HfTiN (P2/m) | SevenNet-l3i5 (machine-learned potential) | B0 169 GPa
CMgZn (P4/nmm), 3/3 superlattice | r2SCAN meta-GGA | photon energy at which the absorption coefficient reaches 10 μm⁻¹ 2.329 eV | reflectance at 589 nm 30.55 % | refractive index n (λ = 589 nm) 3.439 | imaginary part of the refractive index at 589 nm 0.317 | refractive index n (λ = 193 nm) 1.888 | imaginary part of the refractive index at 193 nm 2.386
MgCoPtSi2 (Amm2), 2 + 2 superlattice | r2SCAN meta-GGA | atomic volume 15 Å³ per atom
Li₂ReS₃ (R3̄c) | r2SCAN meta-GGA | electronic density of states near the Fermi level (within about 0.4 eV) 0.462 states/eV per atom
CrMnP₂ (Pmn2₁) | SevenNet-0 (machine-learned potential) | formation energy from the elements -0.7 eV per atom
Cu₅Ti (Cmmm) | DFT (PBEsol) | transverse acoustic velocity vT in polycrystalline form 2.499 km/s | θD from elastic constants 363.8 K
delafossite silver aluminate (R3̄m) | AK13 | electron effective mass 0.56 m_e
Te₄VZr (P3̄m1), 1/1 superlattice | r2SCAN+rVV10 | net magnetic moment μ 0.2 Bohr magnetons per atom